Within LAK on r2SCAN geometries, a Ga atom (bonded to 4 O; 2.54 Å from the defect) at interstitial H (charge -1; as a hydroxyl; nearest metals Zn at 2.4 Å, Ga at 2.5 Å, In at 2.7 Å, In at 2.7 Å and In at 2.7 Å) in amorphous phase of In-Ga-Zn-O with 2:1:3 cation stoichiometry (remark: such values missed their lab check; a learned potential made the glass; metals trap two of the electrons, and in HSE06 such forms are almost never as stable as charge +1; includes a lasting rearrangement of the glass) is found to have a ⁷¹Ga NMR quadrupolar coupling parameter C_Q of 14.9 MHz.
Within ωB97M-V//r2SCAN+rVV10, AlMe2Cl adsorbed on GaN(0001), with three Cl for every four top Ga atoms (coverage 0.95 per nm², reacted: split into AlCH3Cl2 (with Cl from the surface, unbound) and CH3 (on Ga), 1 Al-C bond opened) (remark: not checked against measurements; the slab has an unscreened polarization field; counts from the monomer, though the vapour can be largely dimers; other products may be lower) is found to have a reactive adsorption energy relative to the gas-phase molecule (negative = exothermic) of -0.94 eV.
The P-vacancy pair (P(Ge)–V(Si)) in zinc-blende Si₀.₅Ge₀.₅ (ordered alloy, ground-state structure in each charge state) was studied in DD-r2SCAN (remark: the spin is unsure; not checked against measurements), where its (0/1-) charge transition level above the VBM equals 0.42 eV, its pressure coefficient of the energy separation from the VBM up to the (0/-1) level equals -1 meV/GPa and its shift per unit pressure of the (0/-1) trap depth measured from the conduction band edge, EC − ET equals -16 meV/GPa.
Within transition-state theory on optB88-vdW//r2SCAN+rVV10, the reaction HfCl4 → HfCl3* + Cl* at a full inhibitor layer of thiophene (bound by thiophene → C4H4S*; 2.5 per nm²), less one molecule per cell, on bare Ru(0001) surface (in-plane cell area 1.57 nm², pressure of the gas 10 Pa) (remark: not checked against measurements; an unconfirmed saddle; with estimated vibrations) is found to have a common logarithm of the net per-site reaction rate in s⁻¹ at 150 °C, competition from other reactions ignored of 4.2, a common logarithm of the net per-site reaction rate in s⁻¹ at 250 °C, competition from other reactions ignored of 4.1 and a common logarithm of the net per-site reaction rate in s⁻¹ at 350 °C, competition from other reactions ignored of 2.2.
Within r2SCAN + dilute-defect thermodynamics, Al3 Os2 [#139] (Al-rich by 0.2 at.%) (remark: this method missed its lab check on diffusion in compounds; a lower path may exist; uses lower magnetic states in which it wasn't relaxed) is found to have an effective activation energy for diffusion along c via the Al antisite-vacancy pair at 300 °C (formation + migration) of 3.73 eV, an effective activation energy for diffusion along c via the Os antisite-vacancy pair at 300 °C (formation + migration) of 8.39 eV, an effective diffusion activation energy parallel to c at 300 °C, divacancy mechanism, including formation and migration terms of 6.93 eV, an effective activation energy of Al interstitial diffusion along the c axis at 300 °C (formation + migration) of 6.80 eV and an effective activation energy of Os interstitial diffusion along the c axis at 300 °C (formation + migration) of 8.49 eV.
Within r2SCAN ΔSCF on r2SCAN+rVV10 geometries, a surface O atom (bonded to Hf, and to O of the adsorbate; 0.7 Å above the adsorbate-free surface's top heavy atom) beside reacted O3 (split into O2 (on Hf) and O (on Hf and O)) on bare (001) surface of monoclinic HfO₂ (adsorbed at an areal density of 0.95/nm²) (remark: its lab check passed, but had no case like this; the surface is metastable, as it has a lower form; other products may be lower; less sure, as electrons probably drifted into a level that the hole pulls down) is found to have an O 1s BE (vs. E_vac of the adsorbate-free surface, one-point calibration to experiment) of 538.34 eV, an O 1s BE shift from the substrate signal of 2.30 eV and a final-state term of ΔEB(O 1s) relative to the substrate peak of -0.59 eV.
AlMeCl2 adsorbed on hydroxylated monoclinic ZrO2(-111), with 4.5 bridging OH per nm² (adsorbed as the whole molecule, 0.75 per square nanometre) was studied in r2SCAN+rVV10 (remark: a bond of the surface opens), where its shortest interfacial Cl-Zr bond, adsorbate Cl to substrate Zr equals 2.68 angstrom, its shortest interfacial Al-O bond, adsorbate Al to substrate O equals 1.83 angstrom, its minimum H-bond length, surface O-H···Cl (H···acceptor distance) equals 2.40 angstrom, its largest adsorption-induced change in Al-Cl bond length equals 0.255 angstrom, its largest adsorption-induced change in Al-C bond length equals 0.047 angstrom and its largest adsorption-induced change in C-H bond length equals 0.006 angstrom.
O₃ on clean W(110) (coverage 0.88 per nm², reacted: split into 3 × O (on W), 2 O-O bonds opened) was studied in rev-vdW-DF2 (remark: the same calculation in r2SCAN+rVV10 missed its lab check), where its reactive adsorption energy relative to the gas-phase molecule (negative = exothermic) equals -14.26 eV.
Intact adsorbed AlMe2Cl on Si(100)-2×1 surface saturated with H–Si–Si–OH dimers, all oriented the same way within a row (adsorbed at an areal density of 0.85/nm²) was studied in r2SCAN on r2SCAN+rVV10 geometries, where its E_vac(with adsorbate) − E_vac(without adsorbate) equals 0.60 eV.
an isolated slab with 8 metal-atom layers built from bulk ferroelectric Pca21 Hf₀.₅Zr₀.₅O₂ in the (001) orientation (each surface takes up 2 H₂O per 26 Å² cell, polar direction c, Hf and Zr ordered in alternate layers, face polarities refer to the film as cut) was studied in r2SCAN+rVV10 (remark: not checked against measurements; the film left that phase as it relaxed, and what it became depends on the search), where its mean cation q_Bader (cation layer 1 from the +P face) equals 2.69 e, its mean cation q_Bader (cation layer 2 from the +P face) equals 2.67 e, its mean cation q_Bader (cation layer 3 from the +P face) equals 2.66 e, its mean cation q_Bader (cation layer 4 from the +P face) equals 2.66 e, its mean cation q_Bader (cation layer 5 from the +P face) equals 2.66 e and its mean cation q_Bader (cation layer 6 from the +P face) equals 2.66 e.
the nonpolar orthorhombic Pbcn polymorph of HfO₂ at cation fractions of 6.25% La and 3.12% Mo (stress-free, Hf₂₉La₂MoO₆₄ SQS supercell, one configuration) was studied in r2SCAN+rVV10, where its crystal volume per cation-sublattice site equals 36.41 Å3.
Within rev-vdW-DF2, CH₃OH* dissociation to CH₂OH* + H* on the CoAl(110) surface exposing both Al and Co (remark: this method missed its lab check) is found to have an Ea from the adsorbed reactant of 0.62 eV and a transition-state energy referenced to the vapor-phase reactant of 0.01 eV.
Within ωB97M-V without VV10//ωB97X-D3(BJ), gaseous SnMe3(OPh) (name: trimethyl(phenoxo)tin) is found to have a net dipole moment of 2.97 D.
The reaction [C2H3O2]* + Ru(dmbd)(CO)3 → [C2H3O2]Ru(dmbd)(CO)2* + CO (Ru(dmbd)(CO)3 = tricarbonyl(2,3-dimethylbutadiene)ruthenium) at a full inhibitor layer of acetic acid (bound by AcOH → C2H3O2* + ½ H2; 5.6 per nm²) on bare TiN(100) slab (in-plane cell area 1.78 nm², pressure of the gas 10 Pa) was studied in transition-state theory on optB88-vdW//r2SCAN+rVV10 (remark: not checked against measurements; from a constrained structure, not a true saddle; its electronic state is in doubt; with estimated vibrations), where its log10 of the first-order rate constant for reaction of the adsorbed species, in s⁻¹, at 250 °C equals -29.0.
Within PBE0-D3(BJ), gaseous Si(OMe)3(dmp) (dmp: 3-dimethylaminopropyl) is found to have a smallest Si-O interatomic distance, central atom to ligand of 1.635 angstrom, a longest Si-O bond length, centre to ligand of 1.657 angstrom, a r(Si-C) between the central atom and the ligand of 1.860 angstrom, a r(Si-N) between the central atom and the ligand of 2.948 angstrom, a q(Si) of the central atom, IAO of 1.66 e and a Bader partial charge on the Si centre of 3.16 e.
An Al vacancy in Al3 Ti1 [#139] (TiAl3 prototype, Wyckoff site with 4 equivalent positions per conventional cell, site symmetry -4m2) was studied in RPBE + dilute-defect thermodynamics with r2SCAN vibrations (remark: the same calculation in r2SCAN missed its lab check on diffusion in compounds), where its base-10 logarithm of the equilibrium number of defects per lattice site at 400 °C in the stoichiometric compound equals -17.0, its log₁₀ of the thermal-equilibrium defect concentration per lattice site at 400 °C for an 0.2 at.% Al excess equals -18.6 and its log₁₀ of the thermal-equilibrium defect concentration per lattice site at 400 °C for an 0.2 at.% Ti excess equals -15.4.
ZB AlN containing 16.7% calcium and 16.7% silicon (cation basis) (stress-free, Al₃₂Ca₈Si₈N₄₈ SQS supercell, one configuration) was studied in r2SCAN+rVV10 (remark: the same calculation in HSE06 missed its lab check), where its calculated E_gap (counting any defect levels) equals 2.71 eV.
Within r2SCAN on HSE06 geometries, a C interstitial in 3C-SiC (3C polytype, charge 0, spin 1, about D2d symmetry, nucleus: Si with 4 C at 1.88 to 1.90 Å, 3.46 Å from the atom with the most spin, mean of 8 alike) (remark: the isotropic part lacks core polarization) is found to have an isotropic hyperfine constant a(²⁹Si) of -1.74 MHz and an anisotropic HF interaction constant b for ²⁹Si (defined by A∥ = a + 2b) of -0.33 MHz.
Within PBE0-D3(BJ), gaseous Rh(Me-amd)(CO)2 (Me-amd: N,N'-dimethylacetamidinato) is found to have a r(Rh-N) between the central atom and the ligand of 2.067 angstrom, a r(Rh-C) between the central atom and the ligand of 1.846 angstrom, a q(Rh) of the central atom, IAO of 0.45 e and a Bader partial charge on the Rh centre of 0.65 e.
Within rev-vdW-DF2, solid Zn(Et)2 (molecular crystal, space group I41md, 2 formula units per primitive cell) is found to have an average Zn–C bond length of 1.960 angstrom, a closest intermolecular C···H contact of 2.86 angstrom, a closest intermolecular H···H contact of 2.37 angstrom, a closest intermolecular C···C contact of 3.75 angstrom and a closest intermolecular Zn···C contact of 3.25 angstrom.
the reaction Ir(MeCp)* + H* → Ir* + MeCpH* on Ir(211) (MeCpH: 1-methylcyclopentadiene) was studied in RPBE//rev-vdW-DF2 (remark: the saddle is only one stage's, and another may be higher; the barrier may be too low, as DFT didn't follow the whole path; DFT didn't follow the whole path), where its ETS − EIS, with the reactants adsorbed separately as the initial state equals 1.72 eV.
Within r2SCAN-D4//ωB97X-D3(BJ), the gas-phase dissociative electron attachment e⁻ + Si(OH)2(OMe)2 → Si(OH)(OMe)2⁻ + OH (remark: not checked against measurements) is found to have a thermodynamic energy threshold E_thr at 0 K of 4.42 eV.
A Si atom (in F3Si; bonded to 3 F, and to Co of the surface) of reacted SiF4 (split into F3Si (on Co) and F (on Si)) on uncovered (111) face of CoSi₂ with a terminal silicon–cobalt–silicon trilayer (adsorbed at an areal density of 0.91/nm²) was studied in r2SCAN on r2SCAN+rVV10 geometries (remark: other products may be lower), where its Si Bader charge (ground state) equals 2.48 e, its Si Bader charge (core-hole state, incl. hole charge) equals 2.28 e and its adsorbate Bader electron gain in the core-hole state (overstates charge transfer) equals 0.94.
Ag migration by the interstitial mechanism in beta-Si3N4 [P63/m] (path: the lowest for long-range travel along one line, charge +1) was studied in DFT-PBEsol (remark: not checked against measurements), where its minimum eigenvalue of ΔPij = Pij(saddle) − ⟨Pij(ground state)⟩, averaged over orientations, P being the elastic dipole tensor (positive for expansion) equals -0.4 eV, its middle principal value of the elastic dipole difference between the transition state and the orientational average of the ground state, positive for expansion equals 0.3 eV and its largest eigenvalue of ΔPij = Pij(saddle) − ⟨Pij(ground state)⟩ averaged over orientations (positive for lattice expansion) equals 0.3 eV.